Within r2SCAN with HSE06 band edges, a magnesium-for-samarium substitution in SmBO3 in P-1 (2i site at (0.06, 0.35, 0.27), under the growth conditions most favorable for the defect) (remark: further charges may be stable) is found to have a formation energy with the Fermi level at midgap of 0.08 eV. Mo_i in cubic Sc2O3 in Ia-3, cubic was studied in HSE06 hybrid DFT (remark: further charges may be stable), where its no-phonon line energy for hole trapping by the defect in charge state +2 equals 2.91 eV, its Franck-Condon shift d_FC for capture of a hole by a center of charge +2 equals 0.93 eV, its PL peak position for radiative hole capture by the +2 charge state equals 1.98 eV and its spectral width of the emission at T = 300 K (h⁺ capture, initial q = +2) equals 0.64 eV.